Calculated properties

At the HSE12s level, tetragonal Co$_{2}$NiCu (100) (I$\bar{4}$m2) (7.0 Å film) (remark: doubtful) shows a vacuum work function of 4.03 eV.
According to r2SCAN, the (11-20) surface of MgCdZn3Te5 (R3m) (6.6 Å film) has an IP of 5.56 eV.
According to optPBE-vdW, tetragonal MoFeRh$_{14}$ (P4/mmm) has a DOS near E$_{F}$ (about ±0.4 eV) of 1.240 states/eV per atom, a spin polarisation of the electronic states near the Fermi level of 2.96 % and a largest single-site spin moment (m$_{max}$) of 2.900 Bohr magnetons.
At the HISS level, a neutral nickel vacancy defect in tetragonal NiSiP$_{2}$ (P$\bar{4}$m2) (32-atom cell) shows a DOS near E$_{F}$ (about ±0.4 eV) of 0.250 states/eV per atom.
According to r2SCAN, substitutional sodium on the zirconium site (9-fold site) in orthorhombic Zr$_{3}$Ga$_{5}$ (Cmcm) (1 in 12) has an a of 8.924 Å, a lattice parameter b of 7.117 Å, a unit cell dimension c of 8.979 Å, an average distance from the impurity site to the 9 nearest atoms of 2.868 Å and a relative variation of the volume per atom of 0.493 %.
At the HSEsol level, the (110) surface of La3AgO6 (P2/m) (9.5 Å film) shows an IP of 6.36 eV.
According to LDA, rhombohedral BaPb$_{3}$ (0001) (R$\bar{3}$m) (5.7 Å film) (remark: doubtful: it includes the strain energy of another functional's geometry) has a surface energy γ of 0.47 J m⁻².
According to r2SCAN, the (100) surface of Mn2Ga5 (P4/mbm) (8.7 Å film) has a DOS near E$_{F}$ (about ±0.2 eV) of 0.426 states/eV per atom, a spin polarisation of the electronic states near the Fermi level of -16.37 % and a largest single-site spin moment (m$_{max}$) of 3.780 Bohr magnetons.
At the r2SCAN level, substitutional zinc on the gold site in tetragonal Ba$_{5}$Au$_{2}$O$_{8}$ (I4/mmm) (1 in 4) shows an a of 8.647 Å, a unit cell dimension c of 6.996 Å, an average distance from the impurity site to the 4 nearest atoms of 1.973 Å and a relative variation of the volume per atom of -0.573 %.
At the HISS level, orthorhombic TiNiSi shows a DOS near E$_{F}$ (about ±0.4 eV) of 0.196 states/eV per atom.
According to HISS, substitutional tellurium on the iodine site (site 1 of 2) in rhombohedral KScTl$_{2}$I$_{6}$ (R3) (1 in 18) has a calculated largest spacing between adjacent energy levels near the Fermi level of 1.851 eV, a calculated energy separation between the highest filled and lowest empty states of 1.375 eV, a net spin magnetization integrated over the cell of 1 Bohr magnetons and a largest single-site spin moment (m$_{max}$) of 0.468 Bohr magnetons.
According to r2SCAN, a neutral antimony-on-indium antisite (site 3 of 5) in monoclinic In$_{5}$P$_{2}$Sb$_{3}$ (Cm) (40-atom cell, from the pure elements) has a formation enthalpy of 1.65 eV.
According to r2SCAN, trigonal Zr$_{2}$N$_{2}$S (11$\bar{2}$0) (P$\bar{3}$m1) (5.4 Å film) has an IP of 4.20 eV.
According to r²SCAN+SOC, substitutional platinum on the gold site (site 4 of 5) in tetragonal MgAu$_{14}$Al (P4/mmm) (1 in 28) has a DOS near E$_{F}$ (about ±0.4 eV) of 0.321 states/eV per atom.
At the PET-OMat-S (machine-learned potential) level, Cu4ZnCdAl2Te8 (Amm2) shows a polycrystalline shear wave velocity of 1.636 km s⁻¹ and a Debye characteristic temperature from elastic data of 179.8 K.
According to r²SCAN+rVV10, substitutional lead on the gallium site in monoclinic In$_{2}$GaN$_{3}$ (Cc) (1 in 6) has a calculated largest spacing between adjacent energy levels near the Fermi level of 0.260 eV and a calculated energy separation between the highest filled and lowest empty states of 0.000 eV.
At the HISS level, the (11-20) surface of Fe2Co3Pd3 (P3m1) (4.0 Å film) shows a magnetic moment per atom of 1.68 Bohr magnetons per atom.
According to HSE06, tetragonal BeMg$_{3}$S$_{4}$ (I$\bar{4}$2m) has a mean atomic volume of 20.3 Å3/atom.
According to SevenNet-l3i5 (machine-learned potential), the (0001) surface of C40 CrSi2 (P6222) (6.3 Å film) has a surface energy γ of 1.47 J m⁻².
According to HISS, rhombohedral K$_{5}$LiSb$_{2}$ (10$\bar{1}$0) (R$\bar{3}$m) (5.1 Å film) has a calculated E$_{gap}$ of 0.55 eV.
According to PBEsol, W substituting for Hf in ScHf2B6 (P-31m) (1 in 12) has a ΔE$_{sub}$ of 1.38 eV.
According to HSE06, Ba8GaFe3Se4 (Cm) has a magnetic moment per atom of 0.42 Bohr magnetons per atom.
According to LDA, monoclinic SrLa$_{2}$SnO$_{6}$ (001) (P2$_{1}$/c) (12.0 Å film) (remark: doubtful: it includes the strain energy of another functional's geometry) has a surface energy γ of 1.03 J m⁻².
According to r2SCAN, monoclinic MgCdHg$_{4}$S$_{6}$ (Cm) has a calculated E$_{gap}$ of 0.76 eV.